{"compound": "SiO2(101) (α-cristobalite, single SiOH: 4.9 nm⁻²)", "system": "N atom (in C4H12N2P; bonded to 2 C and P; one of 2 alike) of the adsorbed product of the step O-H* + P(NMe2)3 → O-P(NMe2)2* + HNMe2, coverage 0.61 × 10¹⁴ cm⁻²", "method": "r2SCAN+rVV10", "remark": "the product may have lower forms", "d_N-C [angstrom]": 1.46, "d_N-P [angstrom]": 1.67, "height relative to the topmost heavy atom of the surface before adsorption [angstrom]": 1.6}
{"compound": "clean (111) surface of iridium", "system": "N atom (in C2H5N; bonded to 2 C, and to 2 Ir of the surface) of the adsorbed product of the step NMe2* → MeN=CH2* + H* (earlier: NMe2 is adsorbed alone), coverage 0.98 × 10¹⁴ cm⁻²", "method": "r2SCAN+rVV10", "remark": "the product may have lower forms", "d_N-C [angstrom]": 1.46, "shortest adsorbate–surface N–Ir distance [angstrom]": 2.08, "length of the longest bond from nitrogen to surface iridium [angstrom]": 2.10, "height relative to the topmost heavy atom of the surface before adsorption [angstrom]": 1.7}
{"compound": "Ru(0001), with a quarter layer of O in hcp hollows (2×2)", "system": "N atom (bonded to C and Mo) of intact adsorbed Mo(NtBu)2(NMe2)2, coverage 0.57 per nm²", "method": "r2SCAN+rVV10", "d_N-C [angstrom]": 1.45, "d_N-Mo [angstrom]": 1.75, "height relative to the topmost heavy atom of the surface before adsorption [angstrom]": 3.0}
{"compound": "bare (0001) β-Si3N4", "system": "N atom (bonded to 2 C and Si) of intact adsorbed SiH3(NiPr2), coverage 0.67 × 10¹⁴ cm⁻²", "method": "r2SCAN+rVV10", "remark": "the surface is metastable, as it has a lower form; at best metastable, as a reacted form is lower", "d_N-C [angstrom]": 1.48, "d_N-Si [angstrom]": 1.70, "height relative to the topmost heavy atom of the surface before adsorption [angstrom]": 2.5}
{"compound": "bare W(110)", "system": "N atom (in C12H30MoN4; bonded to 2 C and Mo, and to W of the surface) of reacted Mo(NtBu)2(NMe2)2 (split into C10H24MoN3 (on W) and C2H6N (on W)), coverage 0.67 per nm²", "method": "r2SCAN+rVV10", "remark": "other products may be lower", "d_N-C [angstrom]": 1.46, "d_N-Mo [angstrom]": 2.59, "N–W bond length to the surface [angstrom]": 2.13, "height relative to the topmost heavy atom of the surface before adsorption [angstrom]": 2.3}